First-principles data

Formula, Space group, Method, Remark, Bulk over shear modulus, Longitudinal sound speed [km/s], Transverse sound speed [km/s], Mean sound speed [km/s], Debye temperature [K], Minimum lattice thermal conductivity [W/(m K)]
holmium nickel germanide (HoNiGe), "Pnma, #62", r²SCAN, "metallic, and in good metals electrons carry most of the heat", 1.79, 4.64, 2.62, 2.92, 336, 0.82
yttrium gold germanide (Y2AuGe), "Amm2, #38", r²SCAN, "metallic, and in good metals electrons carry most of the heat", 1.76, 4.42, 2.51, 2.79, 289, 0.64